Computed values

[HSE06 hybrid DFT] C8H22I6N2Pb [P21/c]: computed band-gap energy = 2.80 eV
[r2SCAN meta-GGA] monoclinic SnLiKF4 [P21/m]: enthalpy of formation = -2.77 eV atom⁻¹
[r2SCAN meta-GGA] hexagonal GaIrLa [P63/mmc]: σ_abs/V for a small spherical nanoparticle in water at λ = 400–700 nm = 15 μm²/μm³, σ_abs/V for a small spherical nanoparticle in water at λ = 700–1350 nm = 6.7 μm²/μm³
[r²SCAN+rVV10] rhombohedral ordered Ta0.25Nb0.75Se2 [R-3m]: enthalpy of formation = -0.94 eV atom⁻¹
[r²SCAN shifted to the HSE06 gap] tetragonal Ga2Ba3O6 [I4/mmm]: refractive index at 589 nm (E ⊥ c) = 2.08, refractive index along the c axis at 589 nm = 2.00
[r2SCAN meta-GGA] Sr(BrO3)2 [Cc]: enthalpy of formation = -0.73 eV atom⁻¹
[r2SCAN meta-GGA] rhombohedral Cr3Al2CuS8 [R3m]: incompressibility = 98 GPa
[r2SCAN meta-GGA] monoclinic NiCuSe4 [C2/m] (remark: elastically unstable): elastic constant C11 = 97.7 GPa, elastic constant C12 = 58.3 GPa, elastic constant C13 = 32.7 GPa, elastic constant C22 = 119 GPa, elastic constant C23 = 34.5 GPa, elastic constant C33 = 108 GPa
[r2SCAN meta-GGA] TiNbCr4 [F-43m]: shear modulus = 81.7 GPa, Young's modulus = 219 GPa, Poisson coefficient = 0.34, density = 7.15 g/cm^3, bulk modulus B = 228 GPa, universal anisotropy = 0.08
[r2SCAN meta-GGA] Y5Mg4In [P4/mmm]: net magnetization = 0.01 Bohr magnetons per atom
[r2SCAN meta-GGA] monoclinic Ga2Y4Ge5 [P2/m]: σ_abs/V for a small spherical nanoparticle in water at λ = 400–700 nm = 14 μm²/μm³, σ_abs/V for a small spherical nanoparticle in water at λ = 700–1350 nm = 4.2 μm²/μm³
[r2SCAN meta-GGA] orthorhombic AlSr2Ge [Amm2]: spectral reflectance R(λ) at 450 nm = 43 %, spectral reflectance R(λ) at 550 nm = 37 %, spectral reflectance R(λ) at 633 nm = 47 %, spectral reflectance R(λ) at 650 nm = 48 %
[r²SCAN+rVV10] triclinic C4H10CaN8O6 [P-1]: elastic constant C24 = -8.4 GPa, elastic constant C25 = 0.5 GPa, elastic constant C26 = -23.8 GPa, elastic constant C34 = -20.5 GPa, elastic constant C35 = -7.6 GPa, elastic constant C36 = -4.7 GPa
[r²SCAN+rVV10] orthorhombic Bi2CdBaKCs [Pmc21]: enthalpy of formation = -0.68 eV atom⁻¹
[r2SCAN meta-GGA] triclinic Nb10Ba9O30 [P-1]: elastic constant C44 = 90.9 GPa, elastic constant C55 = 91.1 GPa, elastic constant C66 = 113 GPa, elastic constant C14 = 0.1 GPa, elastic constant C15 = 0.1 GPa, elastic constant C16 = 17.1 GPa
[r2SCAN meta-GGA] cubic AgMg7 [Fm-3m]: incompressibility = 44 GPa